Computed values

| crystal | symmetry | case | theory | remark | result |
|---|---|---|---|---|---|
| cubic boron monoarsenide | F-43m, cubic | tantalum at the boron position (Ta(B)) | r2SCAN meta-GGA | - | d_NN(Ta–B) at q = +2 2.18 Å; displacement of Ta from the lattice site in charge state +2 1.95 Å; d_NN(Ta–B) at q = +1 2.16 Å; displacement of Ta from the lattice site in charge state +1 1.98 Å; d_NN(Ta–B) at q = 0 2.13 Å; displacement of Ta from the lattice site in charge state 0 2.01 Å |
| oxidation of the In–As bond in In(OH)2(H2O)-AsH2 (a cluster model of InAs) by aqueous H2O2 in the presence of H3O⁺ | - | +3 explicit H2O, [preassociated etchant] = 1 M, stepwise oxidation | PBE0-D3(BJ)/SMD//B3LYP-D4 | this method missed its lab check; the change with temperature is unreliable; B3LYP-D4 and ωB97M-V disagree, so the saddle may be misplaced; the metal has fewer neighbors than in many solids, so may react far more easily than its film; the metal may hold too few waters; ωB97M-V's barriers on metals are below measured ones | log10 of the reaction rate per bond in 1/s from the Eyring equation at 80 °C with the preassociated etchant complex at 1 M -1.8 |
| amorphous Si3N4, surface groups: 4.3 NH2/nm² + 4.3 NH/nm² | - | reaction [C5H7O2]* + Mo(CO)6 → [C5H7O2]Mo(CO)5* + CO at a full inhibitor layer of acetylacetone (enol) (bound by Hacac + NH2* → C5H7O2* + NH3; 3.4 per nm²), less one molecule per cell,, cell footprint 1.16 nm² | optB88-vdW//r2SCAN+rVV10 | not checked against measurements; an unconfirmed saddle; its edge-sharing tetrahedra may be unusually reactive; one patch of a glass that a learned potential made; the slab has a lower form | E_TS − E(separated reactants) 0.35 eV; activation energy from the adsorbed state 1.24 eV |
| capture of a free electron by vapor-phase Pd(CO)2 with dissociation to Pd(CO)⁻ + CO | - | - | CCSD(T)//ωB97X-D3(BJ) | not checked against measurements | E_th (thermochemical, 0 K) 0.86 eV |
| the gas-phase dissociative ionization e⁻ + SiHFI2 → SiHFI + I⁺ + 2 e⁻ | - | - | B2GP-PLYP-D3(BJ)//ωB97X-D3(BJ) | not checked against measurements | E_th (thermochemical, 0 K) 13.40 eV |
| zinc blende GaN with Sc on 8.33% of the cation sites | - | stress-free, one quasi-random Ga44Sc4N48 cell | DFT-LDA | not checked against measurements | energy relative to the wurtzite-type (B4) structure 18.7 meV per formula unit |
| the gas-phase dissociative electron attachment e⁻ + SnCl2(NH2) → SnCl(NH2)⁻ + Cl | - | - | r2SCAN-D4//ωB97X-D3(BJ) | not checked against measurements | E_th (thermochemical, 0 K) 1.23 eV |
| the aqueous cleavage of the In-N bond of InCl2(H2O)-NH2 (a cluster model of InN) by OH⁻ | - | 3 further explicit waters, etchant at 1 mol/L, hydrolysis | PBE0-D3(BJ)/SMD//B3LYP-D4 | this method missed its lab check; includes the metal's uptake of water; the metal may hold too few waters | ΔG_RC relative to isolated reactants (T = 25 °C) -34.8 kJ/mol; free energy change from the separate reactants to the In-N bond-breaking transition state at 25 °C 4.3 kJ/mol; Gibbs free energy of the product complex relative to the separated reactants at 25 °C -4.2 kJ/mol |